According to B3LYP-D4/C-PCM, TS1 for H₃PO₄ cleavage of the Si-O bond in Si(CH₃)(OH)₂-OSiH₃, a cluster model of low-k organosilicate glass, in water (2 further explicit waters, etchant at 1 mol/L, associative path; at this point: Si-O forms) has a Si-O distance (bond to the leaving group) of 1.633 Å, a magnitude of the imaginary frequency of 118 cm-1, a Si-O distance (forming bond) of 2.370 Å and an angle between the forming bond and the bond to the leaving group of 81 degrees.
At the PBEsol on HSE06 geometries level, S substituting for C next to S substituting for C (S_C–S_C) in 4H-silicon carbide in P6₃mc, No. 186 (4H polytype, charge +1, spin 1/2, on the hexagonal site of C and the quasi-cubic site of C, about Cs symmetry, nucleus: S with 4 Si at 2.12 to 2.29 Å, part of the defect, 2.29 Å from the atom with the most spin) (remark: the isotropic part lacks core polarization) shows an isotropic ³³S hyperfine coupling a of 46.4 MHz and an axial ³³S hyperfine coupling b (A∥ = a + 2b) of 1.03 MHz.
At the r²SCAN+rVV10 on r²SCAN geometries level, cleavage along a (100) plane doped with Rh at Cu sites in copper in Fm-3m, No. 225 (rhodium sheet concentration 3.92/nm², equivalent to 1 in every 4 primitive planar cells, neutral supercell, split at an interlayer distance of 1.79 Å) (remark: not checked against measurements) shows a relaxed work of separation (both faces together) of 4.31 J/m².
According to r²SCAN+rVV10, polar o-Hf₀.₅Zr₀.₅O₂ co-doped on the cation sublattice with Y (3.12%) and P (3.12%) (stress-free, one SQS (Hf₁₅Zr₁₅YPO₆₄), homogeneous switching, polar layers become spacers and spacers become polar) (remark: not checked against measurements; the band's highest image may be no saddle; another path to the same state is lower) has a switching barrier of 99.8 meV per formula unit.
At the r²SCAN+rVV10 level, Ga,F-codoped t-Hf₀.₅Zr₀.₅O₂ (P42/nmc) with 3.12% Ga on the cation sublattice and 1.56% F on the anion sublattice (zero pressure, one Zr₁₆Hf₁₅GaO₆₃F SQS) shows a mean bond length of F of 2.230 Å.
At the HSE06 on r²SCAN geometries level, Te-substituted diamond (Fd-3m, Te/(Te+C) = 1.56%, Te content 2.8×10²¹ cm⁻³) (regular array of uncharged dopant atoms, r2SCAN-optimized cell of the undoped host, site point group 3m, spin-orbit effects omitted) (remark: not checked against measurements; another form is close in energy, and other methods may prefer it) shows a mean energy of the Te d level in the conduction band (above the valence band edge) of 5.77 eV, a bottom of the Te d level in the conduction band (above the valence band edge) of 5.61 eV, a top of the Te d level in the conduction band (above the valence band edge) of 5.96 eV, a filling of the Te d level in the conduction band of 0.0 % and a share on Te of the Te d level in the conduction band of 30 %.
At the ωB97M-V/SMD//B3LYP-D4 level, W–O bond cleavage in WO₂(OH)-OWO₂OH (a cluster model of WO₃) by HF together with H₃O⁺ in aqueous solution (via initial addition of the incoming ligand to the metal, 1 M etchant as a preformed complex, 3 added explicit waters) (remark: this method missed its lab check; includes the metal's uptake of water; the metal may hold too few waters; forms with a further bridge, which can be much lower, were left out) shows a Gibbs energy of the reactant complex relative to the separated reactants (25 °C) of -28.6 kJ/mol, a Gibbs energy of the first transition state relative to the separated reactants (W-F forms and H transfer, 25 °C) of -7.7 kJ/mol, a Gibbs energy of the intermediate relative to the separated reactants (with the bond whole and a new group other than water on the metal, 25 °C) of -64.9 kJ/mol and a Gibbs energy of the product complex relative to the separated reactants (25 °C) of -44.3 kJ/mol.
At the r2SCAN level, a Pd interstitial (Pdᵢ) in zinc-blende indium phosphide in F-43m, No. 216 (at the global minimum of its migration energy profile) (remark: this method missed its lab check) shows a lowest principal value of the elastic dipole (positive if it expands the crystal) (charge 0) of 4.1 eV, a middle principal value of the elastic dipole (positive if it expands the crystal) (charge 0) of 4.1 eV and a highest principal value of the elastic dipole (positive if it expands the crystal) (charge 0) of 4.4 eV.